optB86b-vdW gives a parallel-oriented WSe$_2$ bilayer during a lateral shift of its top layer from AbA BcB to AbA CaC stacking (under a vertical pressure of 1 GPa, sites lettered from the bottom, anions in capitals) (remark: not checked against measurements; sensitive to the choice of valence shells) an interlayer sliding barrier of 22.42 meV per unit cell, a sliding energy barrier per unit area of 2.382 meV/Å^2 and a peak shear stress between the layers of 631 MPa.
optB86b-vdW predicts that a bilayer of α-In2Se3-type Ga2S3 (fourfold side down) on α-In2Se3-type Ga2S3 (fourfold side up) sliding from AcBbA BaAcB to AcBbA CbBaC stacking (sites lettered from the bottom, anions in capitals) (remark: not checked against measurements; sensitive to the choice of valence shells; a change to the β form may be easier than sliding) has a sliding barrier (out of AcBbA CbBaC stacking) of 15.62 meV per unit cell, a sliding barrier per area (out of AcBbA CbBaC stacking) of 1.384 meV/Å² and a sliding barrier (out of AcBbA BaAcB stacking) of 13.12 meV per unit cell.
rev-vdW-DF2 gives a bilayer of α-In2Se3 (fourfold side up) on α-In2Se3 (fourfold side down) sliding from AbBcA BcAaB to AbBcA CaBbC stacking (sites lettered from the bottom, anions in capitals) (remark: not checked against measurements; sensitive to the choice of valence shells; a change to the β form may be easier than sliding) a sliding barrier (out of AbBcA BcAaB stacking) of 35.28 meV per unit cell, a sliding barrier per area (out of AbBcA BcAaB stacking) of 2.476 meV/Å² and a sliding barrier (out of AbBcA CaBbC stacking) of 15.07 meV per unit cell.
optB86b-vdW gives a 0°-aligned InSe bilayer with one layer shifting laterally from AbbA BccB to AbbA CaaC registry (under a vertical pressure of 2 GPa, sites lettered from the bottom, anions in capitals) (remark: not checked against measurements; sensitive to the choice of valence shells) an interlayer sliding barrier of 43.76 meV per unit cell, a sliding energy barrier per unit area of 3.123 meV/Å^2 and a peak shear stress between the layers of 675 MPa.
r2SCAN+rVV10 gives a bilayer of α-In2Se3-type Ga2Se3 (fourfold side down) on α-In2Se3-type Ga2Se3 (fourfold side up) sliding from AcBbA BaAcB to AcBbA CbBaC stacking (sites lettered from the bottom, anions in capitals) (remark: not checked against measurements; rough, as the fitted sliding curve is poor; a change to the β form may be easier than sliding) a sliding barrier (out of AcBbA CbBaC stacking) of 15.57 meV per unit cell, a sliding barrier per area (out of AcBbA CbBaC stacking) of 1.260 meV/Å² and a sliding barrier (out of AcBbA BaAcB stacking) of 14.64 meV per unit cell.